Calculations on La6Sb2Se3S (space group C2) with DFT-PBEsol yield an elastic Debye temperature of 254.7 K.

Calculations on LaBr₂I (space group Cmcm, No. 63) with DFT-PBEsol yield an elastic Debye temperature of 141.2 K.

Calculations on Zr₄Ag₄AlGa₃ (space group Imm2, No. 44) with SevenNet-l3i5 (machine-learned potential) yield an elastic Debye temperature of 274.3 K.

Calculations on GeSn (space group Pmma) with PET-OMAD-S (machine-learned potential) yield an elastic Debye temperature of 220.8 K.

Calculations on KLuO2 (space group P63/mmc) with optPBE-vdW yield an elastic Debye temperature of 381.3 K.

With DFT-PBEsol, we obtain for Hf₂InN (space group R3̄m, No. 166) an elastic Debye temperature of 342.2 K.

Calculations on Rh₂ZnIn (space group P4/mmm, No. 123) with DFT-PBEsol yield an elastic Debye temperature of 373.0 K.

Calculations on RuAgZn2 (space group Fm-3m) with DFT-PBEsol yield an elastic Debye temperature of 345.7 K.

With DFT-PBEsol, we obtain for BaHfBi₂O₈ (space group C2/m, No. 12) an elastic Debye temperature of 286.1 K.

Calculations on KGaTe₂ (space group I4/mcm, No. 140) with DFT-PBEsol yield an elastic Debye temperature of 170.0 K.

With DFT-PBEsol, we obtain for Cu2HgSnSSe3 (space group Cm) an elastic Debye temperature of 216.8 K.

Calculations on Cu₂AuAsSe₄ (space group I4̄2m, No. 121) with DFT-PBEsol yield an elastic Debye temperature of 205.2 K.